rev-vdW-DF2 run on reaction Cu(P(CH3)3)(Cp)* + H* → Cu(P(CH3)3)* + CpH* on Al/Cu-terminated η2-CuAl(001) (axes b < c < a) (remark: the saddle is only one stage's, and another may be higher; DFT didn't follow the whole path) finished: stretched Cu-C bond length in the TS geometry (bond breaking) = 2.48 angstrom, d_TS(C-H), forming bond = 1.68 angstrom, transition-state imaginary-mode wavenumber with immobile slab atoms, sign dropped = 697 cm^-1, Bader charge on the adsorbate in the transition state (net) = -1.70 e, ZPVE correction to the forward barrier height = -0.07 eV